Simulation summary

When the etch step HCl(g) → Cl (on 1 Mo) + H (on 1 N) (HCl splitting its H-Cl bond, starting over Mo and N) on pristine β-Mo₂N(001) (periodic surface cell, 1.44 nm² in area) is calculated with RPBE//r2SCAN+rVV10 (remark: not checked against measurements; its electronic state is in doubt; r2SCAN+rVV10's magnetism here may be an artefact; the surface is metastable, as it has a lower form), the adsorption energy before reaction (negative if bound) is 0.07 eV and the reaction energy (from the separated reactants to the product) is -0.51 eV. When the surface reaction H₂* + Br* → HBr* + H* on the Si-terminated Mo₃Si(110) surface is calculated with r2SCAN+rVV10//rev-vdW-DF2 (remark: the same calculation in rev-vdW-DF2 missed its lab check), the activation barrier from the separately adsorbed reactants is 1.23 eV.